- FeOCl [Pmmn], on the r2SCAN+U+rVV10 structure: G0W0 from HSE06 calculated least direct gap 3.96 eV
- Ir₂S₃ [Pbcn, orthorhombic]: r2SCANh calculated least direct gap 1.76 eV